Computed values

Formula, Space group, Method, Formation energy [eV/atom]
Pb₃Sr₄, I4̄3d, GGA-PBE, -0.4